TiTaNb2N4 (P4mm); HSE (remark: doubtful: it includes the strain energy of another functional's geometry); E_f: -1.23 eV/atom
TiFeAs (P-62m); mBEEF (remark: doubtful: the cell isn't fully relaxed); E_f: -0.66 eV/atom
K2NiF4-type Cs2AgF4 (I4/mmm); GGA-PBEsol; E_f: -2.10 eV/atom
ZrS2I2 (C2/m), two-dimensional (2D) nanosheet, 1 ML; r2SCAN+D3(BJ); E_f: -1.25 eV/atom
Ta6TiC7 (R-3m); LAK (remark: doubtful: it includes the strain energy of another functional's geometry); E_f: -0.72 eV/atom
Ca5Ag4Zn (P4/mmm); BEEF-vdW (remark: doubtful: it includes the strain energy of another functional's geometry); E_f: -0.31 eV/atom
YBiSb4O8BrCl (I4mm); TPSS; E_f: -1.70 eV/atom
Bi2SeSCl2 (Pmc21); r2SCAN+D4; E_f: -0.82 eV/atom
Ti5Cu3 (Im-3m); GGA-PBEsol; E_f: 0.00 eV/atom
Co5Cu2 (R-3m); BEEF-vdW (remark: doubtful: it includes the strain energy of another functional's geometry); E_f: 0.08 eV/atom
Hf4Te3SeH4I4 (R3m); SCAN+rVV10 (remark: doubtful: it includes the strain energy of another functional's geometry); E_f: -0.94 eV/atom
V3Ga2 (P4/mbm); r2SCAN+SOC (remark: doubtful: it includes the strain energy of another functional's geometry); E_f: -0.18 eV/atom
ZnCd3Te4 (P-43m); GGA-PBEsol; E_f: -0.38 eV/atom
Y2TaNb3Ge4 (C222); PET-OMAD-S (machine-learned potential); E_f: -0.64 eV/atom
Mg4IrPtIn2 (P-6m2); LDA (remark: doubtful: it includes the strain energy of another functional's geometry); E_f: -0.43 eV/atom
BeHg2ZnSeTe3 (Pm); SCAN+rVV10; E_f: -0.31 eV/atom